Simulation summary

cubic GaSb3N4 [P-43m]
functional: PW91
mean density of states in a window of roughly ±0.2 eV centred on EF: 0.451 states/eV per atom

rhombohedral FeCo2 [R3m]
functional: GGA-PBEsol
mean density of states in a window of roughly ±0.2 eV centred on EF: 1.005 states/eV per atom
DOS spin polarization near EF: -34.07 %
maximum spin magnetic moment on a single atom: 2.704 μ_B

orthorhombic NiVAs2 [Pmn2_1], +1.6% strain along [100], no Poisson relaxation
functional: GGA-PBE
mean density of states in a window of roughly ±0.2 eV centred on EF: 0.495 states/eV per atom
DOS spin polarization near EF: -52.05 %
maximum spin magnetic moment on a single atom: 1.049 μ_B

tetragonal Pt6InBi [P4/mmm]
functional: GGA-PBEsol
mean density of states in a window of roughly ±0.2 eV centred on EF: 0.452 states/eV per atom

rhombohedral NbSi3CGe3 [R3m]
functional: GFN1-xTB (tight binding)
mean density of states in a window of roughly ±0.2 eV centred on EF: 1.630 states/eV per atom
polycrystalline shear modulus in the Voigt-Reuss-Hill approximation: 15.22 GPa
aggregate Young's modulus Y (VRH): 40.92 GPa
single-crystal elastic constant C11: 45.06 GPa
single-crystal elastic constant C12: 27.25 GPa
single-crystal elastic constant C13: 47.71 GPa

Ru6GeSi [R-3m]
functional: GGA-PBEsol
mean density of states in a window of roughly ±0.2 eV centred on EF: 1.190 states/eV per atom

orthorhombic SnC [Pnnm]
functional: GGA-PBEsol
mean density of states in a window of roughly ±0.2 eV centred on EF: 0.102 states/eV per atom

B31 NiSi, +1.5% [010]/[100] shear strain
functional: optB88-vdW
mean density of states in a window of roughly ±0.2 eV centred on EF: 0.264 states/eV per atom

FeCo2Pt [P2/m]
functional: GGA-PBE
mean density of states in a window of roughly ±0.2 eV centred on EF: 0.894 states/eV per atom
Fermi velocity averaged over the Fermi surface: 3.001 10⁵ m/s
DOS spin polarization near EF: -60.58 %
maximum spin magnetic moment on a single atom: 2.727 μ_B

cubic Li2AuGe [F-43m], external pressure of 3 GPa
functional: GGA-PBEsol
mean density of states in a window of roughly ±0.2 eV centred on EF: 0.245 states/eV per atom
Fermi velocity averaged over the Fermi surface: 10.07 10⁵ m/s

tetragonal Cu3PTe4 [I-42m], +2% equibiaxial strain in (100), other strain components zero
functional: GGA-PBEsol
mean density of states in a window of roughly ±0.2 eV centred on EF: 0.258 states/eV per atom
ΔE vs. the undeformed cell: 7.581 meV/atom
average of the two in-plane principal stresses (tension taken as positive): 2.409 GPa

orthorhombic HfWNbN3 [Imm2], external pressure of 16 GPa
functional: RPBE
mean density of states in a window of roughly ±0.2 eV centred on EF: 0.372 states/eV per atom

CuPt-ordered Ga2AsSb [R3m], on the lattice of Al2AsSb
functional: GGA-PBE
remark: doubtful
mean density of states in a window of roughly ±0.2 eV centred on EF: 0.022 states/eV per atom

rock-salt TaC [Fm-3m], +3% uniaxial strain along [001]
functional: GGA-PBE
mean density of states in a window of roughly ±0.2 eV centred on EF: 0.324 states/eV per atom
Fermi velocity averaged over the Fermi surface: 9.401 10⁵ m/s
uniaxial normal stress (compression negative): 18.80 GPa

cubic Ti [Im-3m]
functional: revPBE
mean density of states in a window of roughly ±0.2 eV centred on EF: 2.313 states/eV per atom
Fermi velocity averaged over the Fermi surface: 2.950 10⁵ m/s

tetragonal W2MoGe3Si3 [I4mm]
functional: r²SCAN
mean density of states in a window of roughly ±0.2 eV centred on EF: 0.118 states/eV per atom

MoP2 [Cmc21], +1.5% shear strain between [100] and [010]
functional: GGA-PBEsol
mean density of states in a window of roughly ±0.2 eV centred on EF: 0.166 states/eV per atom
ΔE vs. the undeformed cell: 1.298 meV/atom
shear stress σs: 1.926 GPa

cubic MnCrAl2 [Fm-3m]
functional: LDA
mean density of states in a window of roughly ±0.2 eV centred on EF: 0.715 states/eV per atom
Fermi velocity averaged over the Fermi surface: 3.203 10⁵ m/s
DOS spin polarization near EF: -47.25 %
polycrystalline shear modulus in the Voigt-Reuss-Hill approximation: 76.30 GPa
aggregate Young's modulus Y (VRH): 198.7 GPa
single-crystal elastic constant C11: 215.2 GPa

tetragonal CdSb [P4/mmm]
functional: rVV10
mean density of states in a window of roughly ±0.2 eV centred on EF: 0.468 states/eV per atom

TiNb3Ru4 [Cmmm]
functional: GGA-PBEsol
mean density of states in a window of roughly ±0.2 eV centred on EF: 1.044 states/eV per atom

HfSTe, sheet
functional: PW91
mean density of states in a window of roughly ±0.2 eV centred on EF: 0.233 states/eV per atom

NbPtTe4 [P2/m], at 4.5 GPa
functional: LDA
mean density of states in a window of roughly ±0.2 eV centred on EF: 0.643 states/eV per atom

tetragonal Mn4H5 [P-42m], in the unit cell of Ti4H5
functional: TPSS
mean density of states in a window of roughly ±0.2 eV centred on EF: 0.364 states/eV per atom
DOS spin polarization near EF: -38.87 %
maximum spin magnetic moment on a single atom: 3.445 μ_B

rhombohedral ZrMoCN [R3m]
functional: WC
mean density of states in a window of roughly ±0.2 eV centred on EF: 0.382 states/eV per atom
Fermi velocity averaged over the Fermi surface: 4.850 10⁵ m/s

rhombohedral AsMn2SbO6 [R3m]
functional: GGA-PBEsol
mean density of states in a window of roughly ±0.2 eV centred on EF: 0.149 states/eV per atom
DOS spin polarization near EF: 100 %
maximum spin magnetic moment on a single atom: 3.271 μ_B

tetragonal Y2NiSiS6 [P4/mmm]
functional: GGA-PBEsol
mean density of states in a window of roughly ±0.2 eV centred on EF: 0.364 states/eV per atom

rocksalt TiN [Fm-3m], -2.4% uniaxial strain parallel to [111]
functional: TPSS
mean density of states in a window of roughly ±0.2 eV centred on EF: 0.412 states/eV per atom
Fermi velocity averaged over the Fermi surface: 7.151 10⁵ m/s
ΔE vs. the undeformed cell: 7.672 meV/atom
uniaxial normal stress (compression negative): -9.955 GPa

tetragonal Na2Au [I4/mcm]
functional: GGA-PBEsol
mean density of states in a window of roughly ±0.2 eV centred on EF: 0.306 states/eV per atom

fluorite-type LuH2 [Fm-3m], biaxially strained by +1.5% in the (110) plane
functional: r²SCAN
mean density of states in a window of roughly ±0.2 eV centred on EF: 0.184 states/eV per atom
Fermi velocity averaged over the Fermi surface: 7.619 10⁵ m/s
ΔE vs. the undeformed cell: 3.145 meV/atom
average of the two in-plane principal stresses (tension taken as positive): 3.155 GPa

orthorhombic FeCo3 [Cmmm], +0.75% uniaxial strain parallel to [001]
functional: GGA-PBE
mean density of states in a window of roughly ±0.2 eV centred on EF: 0.994 states/eV per atom
Fermi velocity averaged over the Fermi surface: 3.098 10⁵ m/s
DOS spin polarization near EF: -67.01 %
maximum spin magnetic moment on a single atom: 2.498 μ_B

tetragonal IrCoAl2 [P4/mmm], -2% uniaxial strain parallel to [110]
functional: GGA-PBE
mean density of states in a window of roughly ±0.2 eV centred on EF: 0.273 states/eV per atom
Fermi velocity averaged over the Fermi surface: 4.601 10⁵ m/s
DOS spin polarization near EF: 36.48 %
maximum spin magnetic moment on a single atom: 0.364 μ_B

epsilon-W2C, biaxially strained by -1.5% in the (0001) plane
functional: GGA-PBEsol
mean density of states in a window of roughly ±0.2 eV centred on EF: 0.586 states/eV per atom
ΔE vs. the undeformed cell: 9.051 meV/atom
average of the two in-plane principal stresses (tension taken as positive): -7.632 GPa